formula, symmetry, case, functional, remark, result
Ga2Al2Sb3P, P3m1, "+3% biaxial strain in the (0001) plane, other dimensions held", TPSS, doubtful: it includes the strain energy of another functional's geometry, elastic strain energy 7.996 meV per atom
Fe2HfSi2, "Pbcm, No. 57", "-4.5% biaxial strain in (100), no Poisson relaxation", MACE-MPA-0 (machine-learned potential), -, elastic strain energy 88.76 meV per atom; ⟨σ∥⟩ (tension positive) -29.30 GPa
MgMn2S4, "Fd-3m, No. 227", -4.5% axial strain along [110] at fixed cross-section, PET-OMat-S (machine-learned potential), -, "elastic strain energy 10.98 meV per atom; uniaxial stress (+ tensile, − compressive) -3.458 GPa"
AlVAs2Br2, "I-4m2, No. 119", +2% (001) biaxial strain, MACE-MPA-0 (machine-learned potential), -, elastic strain energy 6.721 meV per atom; ⟨σ∥⟩ (tension positive) 2.205 GPa
In4Ga3P2As5, "R3m, No. 160", -2.4% (0001) biaxial strain, MACE-MPA-0 (machine-learned potential), -, elastic strain energy 11.18 meV per atom; ⟨σ∥⟩ (tension positive) -2.915 GPa
CaTl2Si2, "P4mm, No. 99", +0.5% (110) biaxial strain, DFT-PBE, -, elastic strain energy 0.267 meV per atom; ⟨σ∥⟩ (tension positive) 0.294 GPa
Hf4Zr4C3N5, "Cm, No. 8", applied [100]–[010] shear of +1.8%, PET-MAD-S 1.6 (machine-learned potential), -, elastic strain energy 2.301 meV per atom; σ_shear 3.377 GPa
Cu2ZnGeTe4, "I-42m, No. 121", +1% (100) biaxial strain, DFT-PBE, -, elastic strain energy 1.048 meV per atom; ⟨σ∥⟩ (tension positive) 0.617 GPa
SrCdZnAs2, P3m1, +3% biaxial strain in the (0001) plane, SevenNet-l3i5 (machine-learned potential), -, elastic strain energy 11.01 meV per atom; ⟨σ∥⟩ (tension positive) 2.278 GPa
CdCoBr4, -, "ultrathin sheet, both in-plane lattice constants changed by -1%", SevenNet-0 (machine-learned potential), -, elastic strain energy 1.144 meV per atom; average in-plane stress (tensile positive) -0.417 N/m
SrPtSb, "P-6m2, No. 187", +1.5% (0001) biaxial strain, DFT-PBEsol, doubtful, elastic strain energy 6.144 meV per atom
rutile GeO2, -, +1.5% (001) biaxial strain, DFT-PBE, -, elastic strain energy 3.560 meV per atom; ⟨σ∥⟩ (tension positive) 4.177 GPa
Pb3CdTe4, "Imma, No. 74", "-2.4% biaxial strain in (100), no Poisson relaxation", PET-OMAD-S (machine-learned potential), -, elastic strain energy 15.30 meV per atom; ⟨σ∥⟩ (tension positive) -3.463 GPa
Sn2GeSi7, "Imm2, No. 44", applied [001]–[100] shear of +4.5%, PET-MAD-S 1.6 (machine-learned potential), -, elastic strain energy 7.492 meV per atom; σ_shear 2.369 GPa
TiPt3Si4, "Pm, No. 6", +3% (001) biaxial strain, PET-MAD-S 1.6 (machine-learned potential), -, elastic strain energy 16.28 meV per atom; ⟨σ∥⟩ (tension positive) 5.321 GPa
CdHgBr4, P-4m2, +2% biaxial strain in the (001) plane, PBE+D3, -, elastic strain energy 1.417 meV per atom; ⟨σ∥⟩ (tension positive) 0.327 GPa
CdZnW2O8, "P2, No. 3", uniaxially strained by +0.8% along [001], DFT-PBE, -, "elastic strain energy 0.356 meV per atom; uniaxial stress (+ tensile, − compressive) 1.232 GPa"
FePtNi6, "P4/mmm, No. 123", +1.5% (001) biaxial strain, EAM (force field), -, elastic strain energy 2.174 meV per atom; ⟨σ∥⟩ (tension positive) 1.947 GPa
In2GaAlN4, "Pc, No. 7", -0.8% (001) biaxial strain, DFT-PBE, -, elastic strain energy 1.792 meV per atom; ⟨σ∥⟩ (tension positive) -2.691 GPa
GeTi3O8, P312, -4.5% uniaxial strain along [0001], DFT-PBEsol, -, "elastic strain energy 10.27 meV per atom; uniaxial stress (+ tensile, − compressive) -3.063 GPa"
Fe3Co2Ni, "P4/mmm, No. 123", applied [100]–[001] shear of +5.4%, EAM (force field), -, elastic strain energy 12.54 meV per atom; σ_shear 6.513 GPa
In4Se3S, "P3m1, No. 156", uniaxially strained by +1% along [1-100], MACE-MPA-0+D3(BJ) (machine-learned potential), -, "elastic strain energy 0.540 meV per atom; uniaxial stress (+ tensile, − compressive) 0.585 GPa"
SnSiGe2, "Pmm2, No. 25", -1% (010) biaxial strain, DFT-r2SCAN, -, elastic strain energy 2.642 meV per atom; ⟨σ∥⟩ (tension positive) -1.574 GPa
WSSe, -, "sheet, +3% biaxial strain in its plane", GFN1-xTB (tight binding), -, elastic strain energy 21.16 meV per atom; average in-plane stress (tensile positive) 3.501 N/m